First-principles data

## orthorhombic MgHg$_{4}$STe$_{4}$ in Imm2, #44, uniaxial strain ∥ [001]: -1%
HISS results
volume per atom: 32 Å³/atom

## tetragonal TaNb$_{7}$Mo$_{4}$ in I4/mmm, #139
DFT (PBEsol) results
average DOS within approximately ±0.4 eV of the Fermi level: 0.931 states/eV per atom
largest normal-mode wavenumber at the simulation cell's Brillouin-zone center: 251.7 1/cm
energy of mixing ΔE$_{mix}$ (reference states: Ta$_{2}$Mo and Nb$_{2}$Mo, both in space group P4/mmm): 4.497 meV/atom